hybrid DFT (HSE06) gives NaGaSe2O8 (C2/m) a Debye temperature (elastic) of 366.4 K.

DFT (r2SCAN) predicts that B₅N₃PAs (Imm2) (under biaxial strain of +3% in the (100) plane) has a frequency of the lowest Γ-point optical mode (negative values denote imaginary frequencies) of 161.0 cm-1.

hybrid DFT (HSE06) predicts that Ca₆Se₅ (C2/m) has an atomic volume of 28.1 Å³ per atom.

DFT (r2SCAN) predicts that MgBe2S3 (Cc) has a bulk modulus B of 83 GPa.

DFT (r2SCAN) predicts that BaAg₂SiSTe₃ (Cm) (remark: without LO-TO splitting) has an ω_max(Γ) of 500 cm-1.

WC gives Sn₈PbGe (P4/m) a maximum zone-centre phonon frequency ω_max of the modelled cell of 108.0 cm-1.

PET-OMAD-S (machine-learned potential) gives ordered Cd₀.₇₅Hg₀.₂₅S₀.₂₅Te₀.₇₅ (R3m) a G_VRH of 13.20 GPa, a Young's modulus (Voigt–Reuss–Hill average) of 35.95 GPa, a C11 of 64.24 GPa, a C12 of 33.20 GPa, a C13 of 30.87 GPa and a C33 of 71.93 GPa.

DFT (PBEsol) gives B2 RhIn (biaxially strained by +1.6% in the (110) plane, cell otherwise fixed) a frequency of the lowest Γ-point optical mode (negative values denote imaginary frequencies) of 155.9 cm-1.

r²SCAN+D3(BJ) gives GeAsSe (Pnna) (biaxially strained by +3% in the (001) plane, cell otherwise fixed) a theoretical VBM–CBM gap of 1.59 eV.

AM05 gives SnSi₃CGe₃ (P3m1) a theoretical VBM–CBM gap of 0.00 eV.

DFT (PBEsol) predicts that Zr5TiO6 (P-6) has a theoretical VBM–CBM gap of 0.00 eV.

DFT (r2SCAN) gives BeHgZnS3 (Imm2) (+1.5% biaxial strain in the (100) plane, other dimensions held) an energy relative to the unstrained structure of 4.921 meV atom⁻¹ and an average in-plane stress (tensile positive) of 2.602 GPa.